Simulation summary

## LiBaP (lithium barium phosphide) (space group P63/mmc, no. 194)
HSEsol results
calculated VBM–CBM gap: 1.6 eV